Calculated properties

compound, symmetry, method, result
CuAgZn, Imm2, r²SCAN, Cu 3d PDOS per atom integrated over occupied states 9.8; Cu 3d-band center vs. EF (occupied states) -3.01 eV; Ag 4d PDOS per atom integrated over occupied states 9.9; Ag 4d-band center vs. EF (occupied states) -5.26 eV; Zn 3d PDOS per atom integrated over occupied states 10; Zn 3d-band center vs. EF (occupied states) -7.73 eV
Ba₂NiPtN, P4/mmm, r²SCAN, N 2p PDOS per atom integrated over occupied states 4.4; N 2p-band center vs. EF (occupied states) -3.68 eV
BaYbCdSbP, Cmc2₁, r²SCAN+rVV10, Ba 5p PDOS per atom integrated over occupied states 6.0; Ba 5p-band center vs. EF (occupied states) -14.35 eV; Yb 5d PDOS per atom integrated over occupied states 1.9; Yb 4f PDOS per atom integrated over occupied states 13.8; Yb 4f-band center vs. EF (occupied states) -0.20 eV; Cd 4d PDOS per atom integrated over occupied states 9.9
Zr₃TaSe₈, R3̄m, r²SCAN+rVV10, Zr 4d PDOS per atom integrated over occupied states 2.7; Ta 5d PDOS per atom integrated over occupied states 3.6; Se 4p PDOS per atom integrated over occupied states 4.5; Se 4p-band center vs. EF (occupied states) -3.30 eV